{"compound": "Zn11Sn3Ge4Sb2Te10", "space_group": "I-4m2", "system": "(103) surface plane", "method": "GGA-PBEsol", "surface energy [J/m2]": 0.5}
{"compound": "Co7Pd2B", "space_group": "Cmcm", "method": "r2SCAN meta-GGA", "magnetic moment [μB/atom]": 1.3}
{"compound": "CoNiIr3In2", "space_group": "P1", "method": "r2SCAN meta-GGA", "remark": "the magnetic order is undecided", "largest atomic moment [μB]": 2.11, "magnetisation [T]": 0.33, "size of the spin polarisation at Fermi level [%]": 20, "lead of parallel spins over the best other order [meV per magnetic atom]": 0.0}
{"compound": "FePtSi2", "space_group": "P21/c", "system": "double counting: fixed, bands: pbesol, kelvin: 600", "method": "PBEsol+DMFT at 600 K with a fixed double counting, paramagnetic", "paramagnet's gap by DMFT [eV]": 0.0, "mass enhancement by DMFT": 1.80, "electronic heat capacity coefficient γ by DMFT, per formula unit [mJ/(mol K²)]": 15.5, "paramagnet's largest lasting local moment along one axis by DMFT [μB]": 0.50, "largest instantaneous local moment along one axis by DMFT [μB]": 1.70}